Simulation summary

MACE-MPA-0 (machine-learned potential) predicts that MgCd2ZnO4 (space group Pmmm) has a lowest optical phonon frequency at Γ (imaginary shown as negative) of -95.15 1/cm.